First-principles data

r²SCAN+rVV10 run on B2CN2 in Pm finished: E_f = -1.06 eV/atom